Task: estimate the LAK on r2SCAN geometries result for a Zn atom (neighbours O at 2.01, 2.03, 2.06 and 2.09 Å; H at 1.90 Å; nearest metal Zn at 2.86 Å; 1.9 Å from the defect) at an O vacancy holding one H (charge +1; as H on metal; the missing O was bonded to 1 In, 2 Ga and 1 Zn; nearest metals Zn at 2.0 Å, Ga at 2.2 Å, In at 2.3 Å, Zn at 3.3 Å and Ga at 3.4 Å) in amorphous-phase InGaZnO₄ (remark: such values missed their lab check; a learned potential made the glass; includes a lasting rearrangement of the glass).
Answer: ⁶⁷Zn NMR quadrupolar coupling parameter C_Q 13.6 MHz and EFG tensor asymmetry 0.65